DFT results

Crystal, System, Theory, Remark, "E(+2/0) − EV, with EV of amorphous ZrO2 [eV]"
"V_O complex with 2 N replacing 2 neighboring O, near the a-ZrO2/a-Al2O3 interface", 0.1 Å into the amorphous Al2O3 from interface 1, HSE06, one site in one model; involves a charge at which two N have bonded as N2 or its anion; a nearby site is lower; a lower state of another sort isn't counted; the defect moves or rebonds away from this site; includes a wider rearrangement of the stack; this method missed its lab check, 3.09